Calculated properties

Crystal	Space group	Case	Theory	Remark	Result
Ba2TiPbO6	Amm2	+0.75% isotropic strain within the (001) plane	MACE-MPA-0 (machine-learned potential)	-	energy relative to the unstrained cell 1.077 meV/atom; mean in-plane stress, positive in tension 1.484 GPa
Ba3ZrTi2O9	P4mm	+1% isotropic strain within the (001) plane	SevenNet-l3i5 (machine-learned potential)	-	energy relative to the unstrained cell 2.067 meV/atom; mean in-plane stress, positive in tension 2.383 GPa
Sr2Hf7O16	R-3	-2.25% biaxial (0001) strain at constant perpendicular cell length	DFT-PBE	-	energy relative to the unstrained cell 18.92 meV/atom; mean in-plane stress, positive in tension -10.79 GPa
edgarbaileyite (Hg6Si2O7)	-	-2% isotropic strain within the (010) plane	MACE-MPA-0 (machine-learned potential)	-	energy relative to the unstrained cell 7.111 meV/atom; mean in-plane stress, positive in tension -3.108 GPa
Mg2CdZn3O6	P3m1	+3% isotropic strain within the (0001) plane	MACE-MPA-0 (machine-learned potential)	-	energy relative to the unstrained cell 10.95 meV/atom; mean in-plane stress, positive in tension 4.297 GPa
Cu2ZnO4	I41/a	+1% biaxial strain in the (110) plane	DFT-PBEsol	-	energy relative to the unstrained cell 1.085 meV/atom; mean in-plane stress, positive in tension 1.673 GPa
KCuZrS3	Cmcm	-1% isotropic strain within the (100) plane	CHGNet 0.3.0 (machine-learned potential)	-	energy relative to the unstrained cell 0.872 meV/atom; mean in-plane stress, positive in tension -0.653 GPa
BaSiN2	Cmce	+1% uniaxial strain along [010]	DFT-PBE	-	energy relative to the unstrained cell 0.400 meV/atom; uniaxial stress, positive in tension 0.887 GPa
ordered Mg0.5Zn0.5Se	P3m1	+0.8% isotropic strain within the (0001) plane	DFT-PBE	-	energy relative to the unstrained cell 0.831 meV/atom; mean in-plane stress, positive in tension 0.736 GPa
zinc blende InSb	F-43m	+2% strain along [110], no Poisson relaxation	PBE+D3	-	energy relative to the unstrained cell 3.089 meV/atom; uniaxial stress, positive in tension 1.366 GPa
Nb4AlN5	C2/m	-3% isotropic strain within the (100) plane	DFT (r2SCAN)	doubtful	energy relative to the unstrained cell 15.13 meV/atom
Ru2CuAl6	C2/m	+1.5% shear strain between [010] and [100]	PET-MAD-S 1.6 (machine-learned potential)	-	energy relative to the unstrained cell 1.161 meV/atom; shear stress 1.822 GPa